Computed values

| Crystal | Space group | System | Functional | Remark | Result |
|---|---|---|---|---|---|
| CH2OH(ads) → CH2(ads) + OH(ads) on Al3Ta(110) with Al termination | - | - | harmonic transition-state theory on optB88-vdW//rev-vdW-DF2 | the same calculation in rev-vdW-DF2 missed its lab check on barriers | log10 of the forward rate constant in s⁻¹ (200 °C) 7.6; log10 of the forward rate constant in s⁻¹ (300 °C) 8.7; log10 of the forward rate constant in s⁻¹ (400 °C) 9.5; log10 of the backward rate constant in s⁻¹ (300 °C, per site at unit coverages) -4.4 |
| a-SiO2 with surface OH (rearranged structure) after OH → Cl exchange at 4.1 sites/nm² | - | 1.45 nm^2 surface supercell | RPBE//r²SCAN+rVV10 | a rebuilt layer, which a real surface needn't reach; one patch of a glass that a learned potential made | shift of the vacuum level from the unmodified surface (against the potential deep in the slab) 0.64 eV |
| amorphous In-Ga-Zn oxide (In:Ga:Zn = 1:1:2) | - | O atom (bonded to 1 In, 1 Ga and 1 Zn; to 2 In and 1 Ga without the defect; 2.94 Å from the defect) at an O vacancy holding one H (charge -1; as H on metal; the missing O was bonded to 3 In and 1 Zn; nearest metals Zn at 1.9 Å, In at 2.2 Å, In at 2.6 Å, In at 3.1 Å and Zn at 3.7 Å) | HSE06 on r²SCAN geometries | such values missed their lab check; a learned potential made the glass; metals trap two of the electrons, and in HSE06 such forms are almost never as stable as charge +1; includes a lasting rearrangement of the glass | quadrupole coupling C_Q of ¹⁷O 4.77 MHz |
| amorphous indium gallium zinc oxide with an atomic ratio of In:Ga:Zn = 4:2:3 | - | In atom (bonded to 6 O; 3.71 Å from the defect) at an O vacancy holding one H (charge +1; as H on metal; the missing O was bonded to 2 In and 1 Ga; nearest metals Ga at 1.7 Å, In at 2.2 Å, In at 2.3 Å, Zn at 2.7 Å and Zn at 3.5 Å) | r2SCAN | such values missed their lab check, which had only other elements; a learned potential made the glass | quadrupole coupling C_Q of ¹¹⁵In -159 MHz; field-gradient asymmetry η 0.32 |
| Cu | Fm-3m | Au migration by the vacancy mechanism, path: the lowest for long-range travel, on Cu's site, paired with a vacancy of Cu | r2SCAN | a rival form or path lies close; the same calculation in PBEsol missed its lab check | migration volume (positive if pressure raises the barrier) 1.0 Å³; slope of the migration barrier with tensile biaxial strain in the (111) plane (minimum over orientations) -35 meV/%; slope of the migration barrier with tensile biaxial strain in the (111) plane (maximum over orientations) 8 meV/%; slope of the migration barrier with tensile strain under uniaxial stress along [100] (minimum over orientations) -63 meV/%; slope of the migration barrier with tensile strain under uniaxial stress along [100] (maximum over orientations) 29 meV/% |
| amorphous InGaZnO4 (cooled at 270 K/ps) | - | O atom (bonded to 2 In and 2 Ga at 1.86 to 2.26 Å), defect-free, quenched sample 1 | LAK on r²SCAN geometries | such values missed their lab check; a learned potential made the glass; the sign means little, as η is near 1 | quadrupole coupling C_Q of ¹⁷O -2.29 MHz |
| hydroxylated m-HfO2(-111) slab with 2.3 singly coordinated and 2.3 bridge-bonded OH groups per nm² of surface | - | N atom (in C6H17HfN2O; bonded to 2 C and Hf) of the adsorbed product of the step O-Hf(NEtMe)3* + H2O → O-Hf(NEtMe)2(OH)* + HNEtMe (earlier: Hf(NEtMe)4 binds at O-H and loses NEtMe as HNEtMe), surface concentration Γ = 0.76 nm⁻² | r²SCAN on r²SCAN+rVV10 geometries | the product may have lower forms | Bader charge of N (ground state) -1.32 e; Bader charge of N (with the core hole, counting its charge) -1.21 e; adsorbate's gain of Bader electrons with the core hole (which overstates the charge transfer) 0.20 |
| hafnon (HfSiO4) | - | In_Hf | DD-RSH-CAM | this charge state isn't settled | distance from the In atom to its nearest neighbour, O (charge -2) 2.27 Å; displacement of the In atom from the lattice site (charge -2) 0.00 Å; distance from the In atom to its nearest neighbour, O (charge -3) 2.16 Å; displacement of the In atom from the lattice site (charge -3) 0.16 Å |
| cubic BN | - | Va_B, charge -1, spin 1, about Cs symmetry, nucleus: N with 3 B at 1.51 to 1.52 Å, with the most spin, mean of 2 alike | HSE06 | - | net p spin on the atom (in its PAW sphere) 0.440 electrons |
| manganese atom replacing molybdenum in a free-standing 2H-MoTe2 monolayer | - | - | rev-vdW-DF2 | its spin or shape changed in this method; a lower bound, as the guest's own compounds aren't counted; not checked against measurements | formation energy when neutral (Mo-rich, with Mn from α-Mn) 1.05 eV; formation energy when neutral (Te-rich, with Mn from α-Mn) 0.51 eV |
| amorphous Si3N4 with 4.3 NH2 and 4.3 NH per nm² | - | etch step (*N)3Si(NH2) + HF(g) + HF(g) → (*N)2SiF(NH2) + *NH + HF(g) (HF breaking the Si-N back bond, with a second HF as the proton's relay), 1.16 nm² cell, Si site starting with 1.73, 1.73, 1.79 and 1.79 Å bonds to N | RPBE//r²SCAN+rVV10 | not checked against measurements; one patch of a glass that a learned potential made; one site of one small amorphous model; the surface is metastable, as it has a lower form | co-adsorption energy of both molecules before reaction (negative if bound) -1.11 eV; reaction energy (from the separated reactants to the separated products, at the best site found) -1.65 eV |
| zincite (ZnO) | - | Va_Zn-Cu_Zn pair, charge -1, spin 1, about Cs symmetry, nucleus: O with 1 Cu at 1.91 Å and 3 Zn at 2.01 to 2.03 Å, 1.91 Å from the atom with the most spin, mean of 2 alike | DD-PBE0 on HSE06 geometries | - | isotropic ¹⁷O hyperfine coupling a -25.5 MHz; axial ¹⁷O hyperfine coupling b (A∥ = a + 2b) -17.2 MHz; quadrupole coupling eQVzz/h of ¹⁷O -4.07 MHz; net spin on the atom (in its Voronoi cell) 0.213 electrons |
| reaction MoBr* → Mo* + Br* on Si-terminated tetragonal MoSi2(112) precovered with 7.3 Si per nm² | - | cell cross-section 1.24 nm^2 | harmonic transition-state theory on r²SCAN+rVV10//rev-vdW-DF2 | the same calculation in rev-vdW-DF2 missed its lab check on clean surfaces' barriers; the surface itself rearranges; the layer rearranges into a lower form than its reference; the search may have missed a lower arrangement of the layer; only an estimate, as no saddle converged | log10 of the backward rate constant in s⁻¹ (300 °C, per site at unit coverages) 8.8 |
| CHOH(a) → CH(a) + OH(a) on the ruthenium (10-15) surface | - | - | rev-vdW-DF2 | this method missed its lab check | activation barrier from the adsorbed reactant 0.48 eV |
| Si(100)-(2×1), with one Br on each dimer atom | - | etch step (*Si)2(*SiBr)SiBr + H2O(g) → (*Si)2SiBr(OH) + *SiHBr (H2O breaking the Si-Si dimer bond), 1.18 nm² cell | r²SCAN+rVV10 | this method missed its lab check on barriers | activation barrier (from the adsorbed state) 1.73 eV; transition-state energy (relative to the separated reactants) 1.54 eV; reverse barrier 1.41 eV |
| the gas-phase oxidative addition Ru(dmbd)(CO)2 + CH4 → RuH(dmbd)(CH3)(CO)2 | - | dmbd: 2,3-dimethylbutadiene | PBE0-D3(BJ)//ωB97X-D3(BJ) | the same calculation in ωB97M-V missed its lab check on activation energies | transition-state enthalpy at 298 K (relative to the separated reactants, singlet path, step 1 of 2) 38.9 kJ/mol |
| wurtzite GaN | P63mc | Ga on N's site, net spin 2 μB at charge +2 and 3 μB at charge +1 | HSE06 | - | transition level above valence band (+2/+1) 1.21 eV; transition level below conduction band (+2/+1) 2.01 eV |
| fluorinated α-Al2O3(0001), with 10.2 F per nm² | - | reaction Al* + 3 F* + HNMe2(g) → Al vacancy + AlF2(NMe2)(g) + HF(g) at a top Al atom (originally bonded to 3 F and 3 O), in a rebuilt form of the surface, 1.37 nm² cell | ωB97M-V//r²SCAN+rVV10 | r2SCAN+rVV10 missed its lab check on which materials etch; the starting site has a lower form; the surface has many rebuilt forms, and lower ones may exist | overall reaction energy per atom removed 5.45 eV |
| the gas-phase dissociative ionization e⁻ + TaCl3(NEtMe) → TaCl3 + NEtMe⁺ (rearranged) + 2 e⁻ | - | - | r²SCAN-D4//ωB97X-D3(BJ) | not checked against measurements; a ground state's spin is unsure | thermochemical threshold energy at 0 K 9.07 eV |
| wurtzite Al0.75Sc0.25N alloyed with La at 8.33% of the cation sites | - | (0001) film, in-plane biaxial strain -2%, a single quasi-random Al32Sc12La4N48 configuration | r²SCAN+rVV10 | - | effective coordination number of N 3.6; mean bond length of N 1.935 Å |
| the third transition state in the aqueous cleavage of the Ge-N bond of Ge(OH)3-NHGe(OH)3 (a cluster model of the oxidised surface of a nitride of Ge) by HF | - | 3 further explicit waters, etchant at 1 mol/L, associative path; at this point: Ge-N breaks | ωB97M-V/SMD//B3LYP-D4 | - | Ge-N Wiberg bond order (bond to the leaving group) 0.06; intrinsic atomic orbital charge on the central Ge 1.82 e; intrinsic atomic orbital charge on the leaving N -0.97 e |
| zinc-blende Si0.5Ge0.5 | F-43m | vanadium interstitial, ordered-alloy cell, N↑ − N↓ equivalent to 3 μB with defect charge +2 and 4 μB with defect charge +1 | HSE06 | - | transition level above valence band (+2/+1) 0.41 eV; transition level below conduction band (+2/+1) 0.68 eV |
| a free-standing (001) film of 6 cation layers cut from anatase (I41/amd) TiO2 | - | 2×2 cell, with 3 HF taken up on each face per 57 Å² cell | LDA on r²SCAN+rVV10 geometries | not checked against measurements; these methods wrongly put other TiO2 phases below rutile | energy relative to the bulk rutile (P42/mnm) phase and free HF at 0 K -140.3 meV per cation; energy of the crystal that it was cut from relative to the bulk rutile (P42/mnm) phase -35.8 meV per cation |
| adsorbed Bi atom (Bi_ad) on free-standing monolayer 1T-SnS2 | - | - | HSE06 | a further charge may be stable | most stable charge with Fermi level in mid gap 1 e; highest stable charge 2 e; lowest stable charge 0.00 e |
| molybdenite (MoS2) | P6_3/mmc | Ti_i, chemical potentials referenced to the elemental phases | rev-vdW-DF2 with HSE06 band edges | a lower state may be missing; not checked against measurements | formation energy with Fermi level in mid gap 0.89 eV; most stable charge with Fermi level in mid gap 2 e |
| Ir(111), with a quarter layer of O in fcc hollows (2×2) | - | Ru atom (in C10H9Ru; bonded to 10 C) of the adsorbed product of the step RuCp2 → C10H9Ru* + H* (RuCp2 dissociates at a C-H bond of a ring), coverage 0.98 per nm² | PBEsol ΔSCF on r²SCAN+rVV10 geometries | not checked against measurements; the product may have lower forms; less sure for a transition metal in a compound | core-level Ru 3d5/2 binding-energy shift (relative to Ru bonded to 10 C in gaseous RuCp2, after adding the adsorbate-free surface's work function) -0.12 eV |
| interstitial O in the subsurface of Al/Sc-terminated Al3Sc(111) | - | O in its lowest-energy position at depths up to 2.15 Å, 1.1 atoms nm⁻² | rev-vdW-DF2 | - | vibrational frequency of O in the fixed host (lowest of three modes) 288 cm⁻¹; vibrational frequency of O in the fixed host (middle of three modes) 430 cm⁻¹; vibrational frequency of O in the fixed host (highest of three modes) 508 cm⁻¹ |
| manganese-doped tetragonal ZrO2 (space group P42/nmc) with Mn on 6.25% of its cation sites and compensating vacancies on 3.12% of its O sites | - | σ = 0, single SQS configuration, Zr30Mn2O62 | LDA | the same calculation in r2SCAN+rVV10 missed its lab check | mean static permittivity (at fixed strain) 37.3; lowest principal static permittivity (at fixed strain) 22.2; middle principal static permittivity (at fixed strain) 42.6; highest principal static permittivity (at fixed strain) 47.1 |
| aqueous Si-Ge scission with NH3 as the etching species (SiH2(GeH3)-GeH3 cluster for SiGe) | - | 3 extra explicit H2O, [etchant] = 1 M, direct route, no adduct | ωB97M-V/SMD//B3LYP-D4 | this method missed its lab check; the change with temperature is unreliable; ωB97M-V's barriers for Ge and SiGe are far above those from measured etch rates | Gibbs energy barrier at 80 °C (largest rise from the reactants or any minimum reached first) 134.5 kJ/mol; log10 of the Eyring rate per bond in s⁻¹ (80 °C, 1 mol/L of etchant) -7.0 |
| aqueous reaction H2O + Si(OH)3(C(SiH3)3) → Si(OH)4 + SiH3(CH(SiH3)2) | - | pure water as a continuum only, non-dissociated solutes at 1 mol/L | ωB97M-V/SMD//B3LYP-D4 | checked against only a few measurements | Gibbs energy of reaction at 25 °C -86.7 kJ/mol; electronic energy of reaction -63.5 kJ/mol |
| SiC | P6_3mc | substitutional Ga on the Si site at the (4,1) stacking fault on the (0001) plane, 4H polytype, Zhdanov stacking sequence running towards the silicon face, in the -1 charge state | HSE06 on r²SCAN geometries (VASP) | not checked against measurements; uncertain by about 0.005 eV from the potential step across the fault | segregation energy (on the site nearest the fault plane, negative if bound, from the bulk's hexagonal site, from the side of the polar fault on which the guest's energy is lower) 0.017 eV; segregation energy (on the lowest site near the fault, negative if bound, from the bulk's hexagonal site, from the side of the polar fault on which the guest's energy is lower) -0.067 eV |
| the reaction CO2* → CO* + O* on Mo(110) precovered with 5.3 C per nm² | - | 1.12 nm² cell | harmonic transition-state theory on optB88-vdW//rev-vdW-DF2 | the same calculation in rev-vdW-DF2 missed its lab check on clean surfaces' barriers; the surface itself rearranges; the layer rearranges into a lower form than its reference; the layer has a lower arrangement that the search missed | log10 of the backward rate constant in s⁻¹ (300 °C, per site at unit coverages) -3.0 |